Computed values

Crystal	Symmetry	System	Method	Remark	Result
Ga2AlAs2Sb	P3m1	(11-20) surface plane, 4.2 Å film	PBEsol	doubtful: it includes the strain energy of another functional's geometry	surface formation energy 0.52 J/m^2
ordered AlS0.5Se0.5	P-6m2	-	PBE+D3(BJ)	-	direction-averaged optical dielectric constant 6.349
In2GaP3	P3m1	(11-20) surface plane, 8.1 Å film	HSE06@PBE	-	E_vac − E_VBM 5.70 eV
In2AlP3	Imm2	(010) surface, 18.2 Å film	PBEsol	-	surface formation energy 0.71 J/m^2
B20 NiSi	P213	(001) surface, 11.3 Å film	PBEsol	doubtful: it includes the strain energy of another functional's geometry	surface formation energy 1.17 J/m^2
In4Te2SeS	Pm	sheet, 1 layer	PBE0+D4	-	theoretical min. direct gap 2.888 eV
BiSbS3	-	tin at the bismuth position (SnBi) in a sheet, 1 in 4	vdW-DF-cx	doubtful: the moment doesn't fit the electron count, so bands are partly filled on this k-mesh	total spin magnetic moment of the cell 0.768 μB; largest local magnetic moment (spin contribution) 0.164 μB
Si2GeN4	P2_1/m	carbon at the nitrogen position (CN) (site 3 of 4), 1 in 16	PBE+D3(BJ)	doubtful: it includes the strain energy of another functional's geometry	substitution energy E_sub 3.34 eV
ordered YGa0.5Al0.5N2	Cm	(010) surface plane, 7.0 Å film	PBEsol	-	surface formation energy 0.89 J/m^2
RhCo	-	(001) slab, about 8 Å thick ({10-11} on the underlying hexagonal axes), with Ni for the outermost Co	LDA	-	mean density of states in a window of roughly ±0.2 eV centred on E_F 1.642 states/eV per atom; spin polarisation near the Fermi level -16.08 %; largest local magnetic moment (spin contribution) 1.685 μB
Al2PAs	R3m	(11-20) surface, 9.9 Å film	r2SCAN	-	theoretical min. direct gap 1.535 eV
G-phase Ta6Ni16Si7	-	-	LDA	doubtful: it includes the strain energy of another functional's geometry	enthalpy of formation -0.68 eV atom⁻¹
Co2Ni3Si10	Immm	-	SCAN	-	theoretical energy gap 0.00 eV
Si3CGe2	P3m1	gallium at the silicon position (GaSi) (next to 3 C and 1 Ge), under +2.25% of biaxial strain in the (0001) plane (on the ordered crystal's own axes), 8.33% Ga	LDA	-	mean density of states in a window of roughly ±0.4 eV centred on E_F 0.123 states/eV per atom
NbWSTe3	P3m1	-	rev-vdW-DF2	-	mean density of states in a window of roughly ±0.4 eV centred on E_F 0.520 states/eV per atom
MoFePt2	P4/mmm	-	EAM (force field)	-	volume 14.3 Å^3/atom